Computed values

Within HSE06, Sn4Ge4SeSTe6 [Pm] (-2% biaxial strain in the (001) plane) is found to have a unit cell dimension a of 7.197 angstrom, a b-axis lattice constant of 4.158 angstrom, a unit-cell parameter c of 15.25 angstrom, a mass density of 6.048 g/cm3, an average nearest-neighbour interatomic distance of 2.824 angstrom and a minimum distance from Sn to its nearest neighbors of 2.682 angstrom.

Within r2SCAN, Ca2IrO4 [Cmce] (at 8 GPa) is found to have a unit cell dimension a of 12.30 angstrom, a b-axis lattice constant of 5.258 angstrom, a unit-cell parameter c of 5.266 angstrom, a mass density of 6.559 g/cm3, an average nearest-neighbour interatomic distance of 2.054 angstrom and an average nearest-neighbor distance at the 6-coordinate Ir site of 1.977 angstrom.